We ran r²SCAN+rVV10 on a single Mo adatom on Cu(100) with Si in a quarter of its top layer (remark: functionals disagree on its spin; the added element's arrangement is assumed) and found that its distance to the nearest Cu atom (at the easiest hop's saddle) is 2.51 Å, its height above the clean surface's outermost atom (at the easiest hop's saddle) is 2.01 Å, its Bader charge (at the easiest hop's saddle) is 0.40 e and its magnitude of its Hirshfeld spin moment (at the easiest hop's saddle) is 4.38 μB.